| Compound | Functional | Adsorbate Cl–Si bond length [angstrom] | Adsorbate Si–I bond length [angstrom] |
|---|---|---|---|
| SiClI3* on Si-terminated CoSi2(111) | rev-vdW-DF2 | 2.05 | 2.46 |